First-principles data

Within BLYP, MgHg3Te4 (P3m1) is found to have a volume of 39 Å³/atom.
LiVF6 (C2/m) was studied in r2SCAN+D3(BJ), where its volume equals 12 Å³/atom.